First-principles data

1. rhombohedral Zn$_{2}$Ni$_{9}$Zr in R-3m, no. 166: r²SCAN nearest neighbours (Ni–Ni) 2.31 Å, nearest neighbours (Ni–Zn) 2.70 Å, nearest neighbours (Zr–Ni) 2.71 Å
2. IrCrTi2 in P4/mmm: r²SCAN nearest neighbours (Ti–Cr) 2.66 Å, nearest neighbours (Ti–Ir) 2.66 Å
3. monoclinic Cu$_{2}$Mg$_{2}$Sr in C2/m, no. 12: r²SCAN nearest neighbours (Cu–Cu) 2.47 Å, nearest neighbours (Mg–Cu) 2.69 Å, nearest neighbours (Sr–Cu) 3.10 Å
4. trigonal Mn$_{2}$CuO$_{6}$ in P-31m, no. 162: r2SCAN+U nearest neighbours (Mn–O) 1.87 Å, nearest neighbours (Cu–O) 2.00 Å
5. monoclinic Sn$_{3}$AuAg in C2/c, no. 15: r²SCAN nearest neighbours (Au–Sn) 2.79 Å, nearest neighbours (Ag–Sn) 2.84 Å
6. orthorhombic AlGaRb$_{2}$Te$_{4}$ in Fddd, no. 70: r2SCAN+rVV10 nearest neighbours (Al–Te) 2.62 Å, nearest neighbours (Ga–Te) 2.63 Å, nearest neighbours (Rb–Te) 3.86 Å
7. hexagonal Sn$_{2}$Ir$_{3}$La in P6/mmm, no. 191: r²SCAN nearest neighbours (Ir–Sn) 2.66 Å, nearest neighbours (La–Sn) 3.37 Å
8. TiIrGa5 in P4/mmm: r²SCAN nearest neighbours (Ir–Ga) 2.51 Å, nearest neighbours (Ga–Ga) 2.79 Å, nearest neighbours (Ti–Ga) 2.79 Å